DFT results

crystal & space group & method & average volume per atom [Å3/atom] \\
\hline
tetragonal CsCdAs & P4/nmm & r²SCAN+rVV10 & 30.8 \\